DFT results

A neutral H interstitial in Mg2Hf2Ti (I4/mmm) (25-atom cell, from the pure elements) was studied in HSE06 (remark: doubtful: it includes the strain energy of another functional's geometry), where its E_f equals -0.80 eV.
Within PBEsol+D3, RbLiH2Cl4 (I222) is found to have a ΘD (elastic) of 207.6 K.
ZrSeTe (P63mc) was studied in r2SCAN+D3(BJ), where its density of states within about 0.2 eV of the Fermi energy equals 0.139 states/eV per atom.
Within HSE06, KBiSeTe (R3m) is found to have an electron effective mass of 0.18 m_0.